Computed values

A Hf atom (in C6H16HfN2; bonded to 2 N, and to 3 O of the surface) of reacted Hf(NEtMe)4 (split into C6H16HfN2 (on O and Si) and 2 × C3H8N (on Si)) on dried non-crystalline SiO2 with strained, surface-exposed Si and free OH at an areal density of 1.4 nm⁻² (coverage 0.69 per nm²) was studied in PBEsol ΔSCF on r²SCAN+rVV10 geometries (remark: its lab check passed, but had no case like this; one small patch, and a learned potential made the glass; the surface is metastable, as it has a lower form; its calibration, in a metal, may not carry over; other products may be lower; less sure for a transition metal in a compound), where its binding energy Eb of the hafnium 4f7/2 level with respect to the vacuum level of the surface without adsorbates (calibrated to one measured line) equals 21.04 eV.

Within HSE06 ΔSCF on r²SCAN+rVV10 geometries, a Hf atom (in C6H18HfN3; bonded to 3 N, and to 3 O of the surface) of the adsorbed product of the step Hf(NMe2)4 → Hf(NMe2)3* + NMe2* on clean rutile-TiO2(110) slab (coverage 0.87 per nm²) (remark: its lab check passed, but had no case like this; its calibration, in a metal, may not carry over; the product may have lower forms; less sure for a transition metal in a compound) is found to have a binding energy Eb of the hafnium 4f7/2 level with respect to the vacuum level of the surface without adsorbates (calibrated to one measured line) of 21.66 eV.

A surface Hf atom (bonded to 6 O, and to S of the adsorbate; 2.0 Å below the adsorbate-free surface's top heavy atom; one of 2 alike) beside the adsorbed product of the step OH* + EtSH → SEt* + H2O on monoclinic HfO2(-111) hydroxylated to 2.3 bridged and 2.3 terminal OH groups/nm² (coverage 0.76 per nm²) was studied in r²SCAN ΔSCF on r²SCAN+rVV10 geometries (remark: its lab check passed, but had no case like this; its calibration, in a metal, may not carry over; the product may have lower forms; less sure for a transition metal in a compound), where its binding energy Eb of the hafnium 4f7/2 level with respect to the vacuum level of the surface without adsorbates (calibrated to one measured line) equals 21.29 eV.

Within r²SCAN ΔSCF on r²SCAN+rVV10 geometries, a Hf atom (in C13H17HfO; bonded to O and 10 C, and to Si of the surface) of the adsorbed product of the step Si-H* + Hf(MeCp)2Me(OMe) → Si-Hf(MeCp)2(OMe)* + CH4 on H–Si(100)(2×1) with one Si–H bond per dimer atom (coverage 0.85 per nm²) (remark: its lab check passed, but had no case like this; its calibration, in a metal, may not carry over; the product may have lower forms; less sure for a transition metal in a compound) is found to have a binding energy Eb of the hafnium 4f7/2 level with respect to the vacuum level of the surface without adsorbates (calibrated to one measured line) of 20.49 eV.

A Hf atom (in C9H24HfN3; bonded to 3 N, and to 3 O of the surface) of the adsorbed product of the step Hf(NEtMe)4 → Hf(NEtMe)3* + NEtMe* on bare α-Al2O3(0001) (coverage 0.73 per nm²) was studied in HSE06 ΔSCF on r²SCAN+rVV10 geometries (remark: its lab check passed, but had no case like this; its calibration, in a metal, may not carry over; the product may have lower forms; less sure, as electrons probably drifted into a level that the hole pulls down; less sure for a transition metal in a compound), where its binding energy Eb of the hafnium 4f7/2 level with respect to the vacuum level of the surface without adsorbates (calibrated to one measured line) equals 21.67 eV.

Within PBEsol ΔSCF on r²SCAN+rVV10 geometries, a Hf atom (bonded to 4 Cl, and to O of the surface) of intact adsorbed HfCl4 on (111)-oriented TiN with O on every N site of the next growth layer and H attached to one of every three such O atoms (coverage 1.08 per nm²) (remark: its lab check passed, but had no case like this; an idealized termination; its calibration, in a metal, may not carry over; less sure for a transition metal in a compound) is found to have a Hf 4f7/2 core-level binding energy relative to EF (calibrated against one experimental peak) of 16.52 eV.

Within PBEsol ΔSCF on r²SCAN+rVV10 geometries, a Hf atom (in Cl4H5HfN3Ta; bonded to 3 N, and to 4 N of the surface) of the adsorbed product of the step Hf-N-H* + TaCl5 → Hf-N-TaCl4* + HCl (earlier: HfCl4 binds at N-H and loses Cl as HCl, then NH3 replaces the grafted group's Cl with NH2, releasing HCl (three times)) on (0001) surface of β-Si3N4 with NH2 and NH coverages of 6.0 and 6.0 nm⁻² (coverage 0.67 per nm²) (remark: its lab check passed, but had no case like this; its calibration, in a metal, may not carry over; the product may have lower forms; less sure for a transition metal in a compound) is found to have a binding energy Eb of the hafnium 4f7/2 level with respect to the vacuum level of the surface without adsorbates (calibrated to one measured line) of 19.02 eV.